Calculated properties

When Sr8Sb4OF2 in I4/mmm is calculated with r2SCAN+rVV10, the net magnetic moment μ is 0.0 Bohr magnetons per atom.
We ran DFT (r2SCAN) on Y2GeO2 in #139 and found that its net magnetic moment μ is 0.0 Bohr magnetons per atom.
When ErNiGe in #62 is calculated with DFT (r2SCAN) (remark: 4f moments left out), the net magnetic moment μ is 0.0 Bohr magnetons per atom.
When PdV2O6 in #15 is calculated with r2SCAN+U+rVV10, the net magnetic moment μ is 0.0 Bohr magnetons per atom.
We ran DFT (r2SCAN) on Lu2MnCo2 in Immm and found that its net magnetic moment μ is 0.0 Bohr magnetons per atom.
When Ga15HfSe40 in P1 is calculated with r2SCAN+rVV10 (remark: the magnetic order is undecided), the net magnetic moment μ is 0.0 Bohr magnetons per atom.
We ran DFT (r2SCAN) on La7Ge3 in #186 and found that its net magnetic moment μ is 0.0 Bohr magnetons per atom.
When Hg11Cd12FeO24 in #12 is calculated with r2SCANh (remark: the magnetic order is undecided), the net magnetic moment μ is 0.1 Bohr magnetons per atom.
When Al4V2O9 in #165 is calculated with r2SCANh, the net magnetic moment μ is 0.0 Bohr magnetons per atom.
When ordered ZnSe0.2S0.8 in #119 is calculated with hybrid DFT (HSE06), the net magnetic moment μ is 0.0 Bohr magnetons per atom.
We ran r2SCAN+rVV10 on LiTeBr4 in #66 and found that its net magnetic moment μ is 0.0 Bohr magnetons per atom.
When La8MgHf15Ir16 in #115 is calculated with DFT (r2SCAN), the net magnetic moment μ is 0.0 Bohr magnetons per atom.
When Ni47PtCu16 in #139 is calculated with DFT (r2SCAN), the net magnetic moment μ is 0.4 Bohr magnetons per atom.
We ran DFT (r2SCAN) on Ti6In2O in #12 and found that its net magnetic moment μ is 0.0 Bohr magnetons per atom.
When InAsSe in #11 is calculated with r2SCAN+rVV10, the net magnetic moment μ is 0.0 Bohr magnetons per atom.
When Mg(SH)Cl in #186 is calculated with r2SCAN+rVV10, the net magnetic moment μ is 0.0 Bohr magnetons per atom.